Calculations on a gallium-site vacancy in GaZnAgTe₃ in Cm (at the chemical potential limit most favorable to the defect) with r²SCAN+rVV10 with HSE06 band edges (remark: further charges may be stable) yield a formation energy with Fermi level in mid gap of 0.91 eV.